First-principles data

InGa3Al (space group I4mm)
functional: DFT-r2SCAN
D_calc: 5.75 g/cm3
decomposition energy (negative if stable): 74 meV/atom
cohesive energy Ec: 2.83 eV/atom
total DOS at the Fermi energy: 0.37 per eV per atom

F2O5Te3 (space group P21)
functional: DFT-r2SCAN
high-frequency dielectric constant ε∞: 4.07

ordered SiI0.5Br0.5 (space group P3m1)
functional: G0W0@r2SCAN (with r2SCAN's spin-orbit coupling added)
smallest direct bandgap in single-shot GW (G₀W₀) with spin–orbit effects: 1.93 eV
theoretical Eg,dir − Eg (G0W0+SOC): 0.00 eV

F6H2SiZn2 (space group Cmce)
functional: HSE06+D3
formation energy: -2.11 eV/atom

Sr2Ge2TeO9 (space group I222)
functional: r2SCAN, of the electrons alone, at long wavelengths
optical refractive index: 1.850
double refraction: 0.029

AsBr2Sc3Se2 (space group Immm)
functional: HSE06+D3
cell volume per atom: 23.9 A^3/atom

Na2LiI3 (space group Cmc21)
functional: r2SCAN+rVV10
static dielectric constant κ: 5.4

ZrRu2Si2 (space group I4/mmm)
functional: DFT-r2SCAN
net magnetization: 0.00 μ_B/atom

Cs2O7Zr3 (space group P-1), gap: G0W0
functional: G0W0@r2SCAN
theoretical smallest direct gap from G₀W₀, neglecting the electron–hole interaction: 6.32 eV

LuPd3 (space group Pm-3m)
functional: DFT-r2SCAN
D_calc: 12.36 g/cm3
decomposition energy (negative if stable): -156 meV/atom
cohesive energy Ec: 5.08 eV/atom
total DOS at the Fermi energy: 0.50 per eV per atom

Co2CuGa2Ge (space group Cmmm)
functional: DFT-r2SCAN
formation energy: -0.09 eV/atom

In2LiMg (space group P4/mmm), wavelength: 225, thickness: 10
functional: DFT-r2SCAN
b* color value (+ yellow, − blue): -4
C*: 8
solar absorptivity of a planar surface: 19 %
light transmittance τv of a layer of thickness 10 nm under daylight illumination: 29 %
hyperbolic window width ΔE: 0.00 eV
polarization-dependent reflectance difference (225 nm): 3 points

HfIrGe (space group P31m), no spin
functional: DFT-r2SCAN
cell volume per atom: 16.4 A^3/atom

LiSr2Ge3 (space group P6/mmm)
functional: DFT-r2SCAN
formation energy: -0.62 eV/atom

CdI2-type I2Mn
functional: r2SCAN+rVV10
D_calc: 5.12 g/cm3
decomposition energy (negative if stable): -313 meV/atom
cohesive energy Ec: 2.94 eV/atom
expt.: density 4.984 g/cm³ (CdI2 type, X-ray lattice constants), cohesive energy 2.64 eV per atom (heats of formation)

Br2CsH (space group C2/m)
functional: DFT-r2SCAN
formation energy: -1.17 eV/atom

Bi4CaTi3 (space group Fmmm)
functional: DFT-r2SCAN
formation energy: -0.47 eV/atom

HgSSrTe (space group Cmc21)
functional: vdW-DF-cx
D_calc: 6.47 g/cm3
decomposition energy (negative if stable): 105 meV/atom

AlCCl2NS (space group Pmc21)
functional: r2SCAN+rVV10
D_calc: 2.29 g/cm3
decomposition energy (negative if stable): 122 meV/atom
cohesive energy Ec: 4.55 eV/atom

NdTaO4 (space group Cmc21)
functional: DFT-HSE06
remark: 4f levels left out
theoretical min. direct gap: 5.25 eV

SbAsS3 (space group C2)
functional: r2SCAN+rVV10
net magnetization: 0.00 μ_B/atom

Cl6Mg2Zn (space group P-31m)
functional: DFT-HSE06
theoretical min. direct gap: 6.27 eV

As2Mg2Sr (space group I4/mmm)
functional: DFT-HSE06
theoretical min. direct gap: 1.74 eV

CsNa2PS4 (space group Pmn21)
functional: r2SCAN+rVV10
minimum optical phonon frequency at q = 0: 41 cm^-1
frequency of the highest optical mode at the Γ point (LO–TO splitting included): 582 cm^-1
average polar-mode frequency ⟨ω⟩: 90 cm^-1